At the HSE06 ΔSCF on r2SCAN+rVV10 geometries level, a surface Al atom (bonded to F and 2 O, and to F of the adsorbate; 1.0 Å below the adsorbate-free surface's top heavy atom) beside intact adsorbed WF6 on Al₂O₃ (amorphous, 7.2 surface F per nm²) (adsorption density 0.90 nm⁻²) (remark: its lab check passed, but had no case like this; one small patch, and a learned potential made the glass; the surface is metastable, as it has a lower form; a bond of the surface opens) shows an Al 2p3/2 binding energy shift relative to the substrate peak of 0.12 eV.